First-principles data

[PET-OMat-S (machine-learned potential)] KLiAg3NBr2 (R3m): ΔE_f = -0.31 eV per atom
[evGW@r2SCAN] calcium nitride (P-3m1, no. 164), under biaxial strain of +2.4% in the (10-10) plane, other dimensions fixed: calculated energy gap = 2.78 eV; vs expt.: unstrained Ca3N2 (α, anti-bixbyite, Ia-3): band gap 1.55 eV
[PET-MAD-S 1.6 (machine-learned potential)] Ge5Si3C2 (R3m, no. 160): mean atomic volume = 17.3 Å^3/atom
[SCAN+rVV10] Tl3NbO4 (Imm2): ΔE_f = -1.75 eV per atom
[HSE12] Ag2BC2 (I4/mmm): electronic density of states near the Fermi level (within about 0.2 eV) = 0.280 states/eV per atom, polycrystalline shear modulus in the Voigt-Reuss-Hill approximation = 22.24 GPa, VRH Young's modulus = 59.56 GPa, elastic modulus C11 = 181.1 GPa, elastic modulus C12 = 121.6 GPa, elastic modulus C13 = 20.18 GPa
[EAM (force field)] Ti6PdPt (Pm-3, no. 200): mean atomic volume = 17.4 Å^3/atom
[DFT-HSE06] NbRu5Si4 (P4/mmm): mean atomic volume = 12.8 Å^3/atom
[DFT-PBEsol] La2CoIrGe2 (P-4m2, no. 115): calculated energy gap = 0.00 eV
[MACE-MPA-0 (machine-learned potential)] Fe6GaGe (P4/mmm, no. 123): polycrystalline shear modulus in the Voigt-Reuss-Hill approximation = 55.63 GPa, VRH Young's modulus = 149.4 GPa, elastic modulus C11 = 188.2 GPa, elastic modulus C12 = 144.0 GPa, elastic modulus C13 = 145.3 GPa, elastic modulus C33 = 182.8 GPa
[DFT (LDA)] InSbS3 (Cmc2_1, no. 36), -1.2% strain applied along the [010] axis: calculated energy gap = 0.47 eV
[DFT-PBEsol] Ba5SrO2Se4 (C2/m, no. 12): transverse acoustic velocity v_T in polycrystalline form = 1.853 km/s, Θ_D (elastic) = 198.8 K
[vdW-DF-cx] BaSr2NiS4 (C2/c, no. 15) (remark: not the ground state): maximum local spin moment = 1.000 μB